DFT results

According to optPBE-vdW, CoCuSn8 in C222 has a DOS within ~0.2 eV of E_F of 0.452 states/eV per atom.
At the GGA-PBEsol level, ordered BeCd0.5Zn1.5Te3 in P3m1 (sheared by +1.5% between the [1-100] and [11-20] axes) shows a calculated band gap of 1.3 eV.
At the MACE-MPA-0+D3(BJ) (machine-learned potential) level, YGaAl2N4 in Pmm2 (+1.2% uniaxial strain parallel to [010]) shows a softest optical mode frequency at q = 0 (negative if unstable) of 105.3 cm⁻¹.
At the r²SCAN+rVV10 level, ZnPt2Si2 in C2/m shows an average volume per atom of 16 Å³ per atom.